First-principles data

Crystal	System	Method	Remark	Result
(101) surface of α-cristobalite SiO2 with 4.9 Q³ silanols/nm²	band of the torsion of OH bonded to Si (2 modes per cell) at the reacting site before the step Hf-O-H* + HfCl4 → Hf-O-HfCl3* + HCl (earlier: HfCl4 binds at O-H and loses Cl as HCl, then H2O replaces the grafted group's Cl with OH, releasing HCl (three times)), cell area 1.6 nm²	PBEsol	not checked against measurements	integrated IR absorption intensity per cell, polarised along the surface normal 34 km/mol
amorphous-phase InGaZnO4	In atom (bonded to 5 O; 3.81 Å from the defect) at an O vacancy (charge +2; the missing O was bonded to 1 Ga and 2 Zn; nearest metals Zn at 2.0 Å, Zn at 2.0 Å, Ga at 2.6 Å, Ga at 2.9 Å and In at 3.7 Å)	LAK on r2SCAN geometries	such values missed their lab check, which had only other elements; a learned potential made the glass; includes a lasting rearrangement of the glass; the sign means little, as η is near 1	C_Q(¹¹⁵In) 233 MHz
bare Ru(0001)	reaction HfCp(NMe2)3 → Hf(C5H5)(NMe2)2* + NMe2* (HfCp(NMe2)3 = (cyclopentadienyl)tris(dimethylamido)hafnium) at a full inhibitor layer of 1-hexyne (bound by BuCCH → C6H9* + ½ H2; 6.3 per nm²), 1.57 nm² cell, gas at 10 Pa	transition-state theory on rev-vdW-DF2//r2SCAN+rVV10	not checked against measurements; a surface atom is drawn up, over an unknown barrier; from a constrained structure, not a true saddle; the final products' energy is unknown; with estimated vibrations	log10 of the net turnover frequency in s⁻¹ at 150 °C, neglecting competing reactions -116.8; log10 of the net turnover frequency in s⁻¹ at 250 °C, neglecting competing reactions -95.8; log10 of the net turnover frequency in s⁻¹ at 350 °C, neglecting competing reactions -81.6
Cl-terminated m-HfO2(-111) (9.2 Cl nm⁻²)	ligand transfer Cl* + Zn(C2H5)2 → C2H5* + ZnCl(C2H5), which hands C2H5 to a top Hf atom (originally bonded to 4 O and 3 Cl), 1.31 nm² surface cell	ωB97M-V//r2SCAN+rVV10	r2SCAN+rVV10 missed its lab check on barriers; a lower path may exist; includes the strain of a crowded layer; the product has a lower form; the products lie above the transition state; the saddle covers only part of the step	largest cumulative energy rise from any state to a later one on the reaction and desorption pathway 1.54 eV